Simulation summary

At the DFT-r2SCAN level, Mn substituting for Ti at the coincidence interface of C54 TiSi2(001) with Ti-terminated TiN(111) (one solute atom per 1.38 nm², matched at 7:19 surface cells, rotated by 4.2°, TiN strained by -3.1% and -3.6%, with a the shortest axis and c the longest) (remark: this method missed its lab check; an idealized interface, with no sites tried inside the TiN; the host has moments that may be an artifact; the interface was relaxed in a higher electronic state; the conductor would break within itself first) shows an effect of solute on work of separation, per solute atom, Rice-Wang (positive = cohesion-enhancing, negative = embrittling), TiSi₂-side fracture surface carrying the solute of -0.02 eV and a shift in the work of separation per unit interface area due to segregation, for cleavage leaving the solute on TiSi₂ of 0.00 J m⁻².

According to RPBE, Cr segregant at the Σ3 (111)[11̄0] STGB in bcc Mo (one solute atom per 0.69 nm²) (remark: only its sign in r2SCAN was checked against measurements) has a change in Griffith work of interfacial separation per solute atom (Rice-Wang, negative if embrittling), solute at the energetically preferred site on either fracture surface of 0.52 eV.

According to RPBE, Ru at the fcc Ir Σ7 (321)[1̄11] symmetric tilt GB (one solute atom per 0.83 nm²) (remark: only its sign in r2SCAN was checked against measurements) has a change in Griffith work of interfacial separation per solute atom (Rice-Wang, negative if embrittling), solute at the energetically preferred site on either fracture surface of -0.04 eV.

At the DFT-r2SCAN level, Cl substituting for Si at the coincidence interface of Si-terminated NiSi2(111) with Si-terminated 3C-SiC(111) (one solute atom per 1.13 nm², matched at 9:13 surface cells, rotated by 13.9°, SiC strained by 2.9% and 2.9%) (remark: this method missed its lab check; an idealized interface, with no sites tried inside the SiC; the conductor would break within itself first) shows an effect of solute on work of separation, per solute atom, Rice-Wang (positive = cohesion-enhancing, negative = embrittling), NiSi₂-side fracture surface carrying the solute of -1.18 eV and a shift in the work of separation per unit interface area due to segregation, for cleavage leaving the solute on NiSi₂ of -0.17 J m⁻².

According to RPBE, W on the Ru site at the coincidence interface between RuAl(110) and Ta-terminated TaN(0001) in the WC structure (one solute atom per 1.51 nm², matched at 6:10 surface cells, rotated by 24.7°, TaN strained by 1.6% and -0.5%) (remark: the same calculation in r2SCAN missed its lab check; an idealized interface, with no sites tried inside the TaN; the conductor would break within itself first) has an effect of solute on work of separation, per solute atom, Rice-Wang (positive = cohesion-enhancing, negative = embrittling), RuAl-side fracture surface carrying the solute of -0.85 eV.

According to DFT-r2SCAN, argon at a Σ = 17 (410)[001] symmetrical tilt boundary in an fcc copper bicrystal (one solute atom per 0.79 nm²) (remark: only its sign was checked against measurements) has a change in Griffith work of interfacial separation per solute atom (Rice-Wang, negative if embrittling), solute at the energetically preferred site on either fracture surface of -4.04 eV and a change in work of separation per unit area (solute at its most stable site on either fracture surface) of -0.82 J m⁻².

According to RPBE, Co substituting for Ni at the Σ5 (210)[001] symmetric tilt grain boundary in fluorite NiSi₂ (one solute atom per 1.30 nm²) (remark: not checked against measurements; the cut leaves faces that lie above the crystal's plain ones) has a change in Griffith work of interfacial separation per solute atom (Rice-Wang, negative if embrittling), solute at the energetically preferred site on either fracture surface of 0.35 eV.

According to RPBE, the B-for-Si substitution at the coincidence interface of N-terminated wurtzite AlN(0001̄) on tetragonal MoSi₂(110) (one solute atom per 0.71 nm², matched at 4:9 surface cells, rotated by 0.1°, AlN strained by -2.8% and -3.1%) (remark: the same calculation in r2SCAN missed its lab check; an idealized interface, with no sites tried inside the AlN; the fracture surfaces are metastable; the conductor would break within itself first) has an effect of solute on work of separation, per solute atom, Rice-Wang (positive = cohesion-enhancing, negative = embrittling), MoSi₂-side fracture surface carrying the solute of -0.69 eV.

At the RPBE level, interstitial H in the coincidence interface of θ-CuAl₂(001), terminated by Al, with WC-type TaN(0001), terminated by Ta (one solute atom per 1.08 nm², matched at 3:15 surface cells, rotated by 15°, TaN strained by 0.1% and -3.7%) (remark: the same calculation in r2SCAN missed its lab check; an idealized interface, with no sites tried inside the TaN; the conductor would break within itself first; the fracture surfaces are metastable) shows an effect of solute on work of separation, per solute atom, Rice-Wang (positive = cohesion-enhancing, negative = embrittling), CuAl₂-side fracture surface carrying the solute of -0.33 eV.

At the RPBE level, Mg at the coherent interface of Ir(111) with Ru(0001) (one solute atom per 0.77 nm², matched at 1:1 surface cells, rotated by 0°, Ru strained by 0.5% and 0.5%) (remark: the same calculation in r2SCAN missed its lab check; an idealized interface, with no sites tried inside the Ru; the conductor would break within itself first) shows a Δ(2γ_int) per solute atom in the Rice-Wang model, solute on the Ru fracture surface (negative = embrittling) of 0.05 eV.

According to RPBE, Pd at the Cu(111)/C-terminated 3C-SiC(1̄1̄1̄) coincidence interface (one solute atom per 0.72 nm², matched at 13:9 surface cells, rotated by 13.9°, SiC strained by -1.4% and -1.4%) (remark: the same calculation in r2SCAN missed its lab check; an idealized interface, with no sites tried inside the SiC; includes a transfer of charge that parted faces wouldn't have) has an effect of solute on work of separation, per solute atom, Rice-Wang (positive = cohesion-enhancing, negative = embrittling), SiC-side fracture surface carrying the solute of 0.64 eV.